Calculated properties

When LiReCl6 (C2/m) is calculated with BEEF-vdW, the total magnetic moment per atom is 0.25 μB per atom.